DFT results

Crystal & Symmetry & Case & Theory & Remark & Ionization potential (IP) [eV] \\
\hline
CoAl2TeO8 & Cmmm & (100) surface, 9.2 Å film & HSE12s & doubtful & 7.22 \\
monoclinic ordered MoSSe0.5Te0.5 & No. 12 & free-standing 2D crystal, 3 layers & r2SCAN+rVV10 & doubtful & 4.78 \\
trigonal ordered InP0.25As0.25Sb0.5 & No. 156 & (11-20) surface, 11.0 Å film & HISS+SOC & - & 5.15 \\
rhombohedral ordered Cd0.8Zn0.2Se & No. 160 & (11-20) surface, 8.5 Å film & r2SCAN+D3(BJ) & - & 5.99 \\
rhombohedral Zn4BeS3Te2 & No. 160 & (11-20) surface, 3.9 Å film & hybrid DFT (HSE06) & - & 6.41 \\
orthorhombic Ga2InAsSb2 & No. 44 & (100) surface, 8.6 Å film & DFT (PBEsol) & - & 4.76 \\
tetragonal PH4Br (phosphonium bromide) & No. 129 & free-standing 2D crystal, 2 layers & rev-vdW-DF2 & - & 7.08 \\
ordered In0.5Ga0.5Te & - & lead replacing indium (Pb(In)) in a sheet, 1 in 9 & hybrid DFT (HSE06) & doubtful & 4.68 \\
trigonal SnPb2STe2 & No. 164 & (11-20) surface, 8.8 Å film & hybrid DFT (HSE06) & - & 4.73 \\
H3OBr & - & neutral hydrogen vacancy (V(H)) in a sheet, 35-atom cell & DFT-LDA & doubtful & 7.44 \\
4H-plumbous iodide & No. 186 & free-standing 2D crystal, 4 layers & rev-vdW-DF2 & - & 6.31 \\
Cu2TeCl6 & - & free-standing 2D crystal & DFT (PBEsol) & - & 5.99 \\
monoclinic KAuI4 (potassium tetraiodoaurate(III)) & No. 14 & (001) surface, 20.3 Å film & DFT (PBEsol) & - & 5.47 \\
orthorhombic TiZr2GeO8 & No. 44 & (010) surface, 9.9 Å film & HISS & - & 8.87 \\
monoclinic Al2InAs3 & No. 9 & (010) surface, 12.3 Å film & AM05 & - & 5.03 \\
InS (indium(II) sulfide) & - & gallium replacing indium (Ga(In)) in a sheet, 1 in 18 & DFT (PBEsol) & - & 6.32 \\
orthorhombic SnLiBr3 & No. 36 & free-standing 2D crystal, 1 layer & DFT-LDA & - & 6.65 \\
tetragonal Ca2AsH & No. 129 & (100) surface, 4.4 Å film & SCAN+rVV10 & - & 3.76 \\
monoclinic ordered In0.25Ga0.75Te0.25Se0.75 & No. 8 & free-standing 2D crystal, 2 layers & PBEsol+D3(BJ) & doubtful & 5.35 \\
monoclinic InSrClBr2 & No. 11 & (010) surface, 11.8 Å film & r2SCAN+SOC & - & 5.84 \\
rhombohedral ordered AlAs0.5Sb0.5 & No. 166 & (010) surface, 3.8 Å film & DFT (r2SCAN) & - & 4.72 \\
monoclinic ordered BeHg0.5Zn0.5S2 & No. 8 & (010) surface, 7.3 Å film & DFT (r2SCAN) & - & 6.35 \\
tetragonal VCs2OF5 & No. 107 & (100) surface, 6.2 Å film & DFT (r2SCAN) & - & 7.91 \\
monoclinic Zr3S3Se2Te & No. 8 & free-standing 2D crystal, 1 layer & HSE06+D3 & - & 5.57 \\
trigonal BaTa2O6 (barium metatantalate) & No. 162 & (11-20) surface, 10.7 Å film & hybrid DFT (HSE06) & - & 8.22 \\
monoclinic TaTiO4 & No. 14 & (001) surface, 10.1 Å film & hybrid DFT (HSE06) & - & 5.41 \\
orthorhombic ordered In0.8Ga0.2N & No. 44 & (100) surface, 5.2 Å film & r2SCAN+SOC & - & 5.24 \\
TeSe2 & - & chlorine replacing selenium (Cl(Se)) in a sheet, 1 in 24 & HISS & doubtful & 5.97 \\
rhombohedral Al2In2BAs5 & No. 160 & (11-20) surface, 8.0 Å film & HISS & - & 5.68 \\
monoclinic Pt3Ti2Se10 & No. 12 & free-standing 2D crystal, 2 layers & r2SCAN+D3(BJ) & - & 5.32 \\
LiAlSe2 & Pna21 & (010) surface, 4.1 Å film & HSEsol & - & 6.70 \\
VPt3S2Se6 & - & sheet & DFT (PBEsol) & - & 4.97 \\